First-principles data

One Ar atom in densified amorphous SiO2 (at one cell's bottleneck, in a ring of 8 Si and 8 O atoms, centred 1.71 Å from the nearest atom of the undisturbed glass, closest contact Ar to O 2.52 Å) was studied in r2SCAN+rVV10 (remark: the glass is a bond-switching model), where its jump length across the barrier equals 6.4 Å, its max. net displacement of a matrix atom in the diffusion jump equals 0.5 Å, its migration energy Em for that individual jump from its shallower side, computed with coarser settings equals 0.88 eV and its saddle-point energy of that single hop relative to its lower-energy endpoint (lower-precision settings) equals 2.17 eV.
One NH3 molecule in P-doped silica glass (PSG, atomic P/Si = 1/8, Si32P4O74 supercell) (at one cell's bottleneck, in a ring of 11 Si, 1 P and 12 O atoms, centred 1.79 Å from the nearest atom of the undisturbed glass, closest contact N to Si 1.94 Å) was studied in r2SCAN+rVV10 (remark: the glass is a bond-switching model), where its jump length across the barrier equals 3.5 Å, its max. net displacement of a matrix atom in the diffusion jump equals 0.4 Å, its migration energy Em for that individual jump from its shallower side, computed with coarser settings equals 0.37 eV and its saddle-point energy of that single hop relative to its lower-energy endpoint (lower-precision settings) equals 0.74 eV.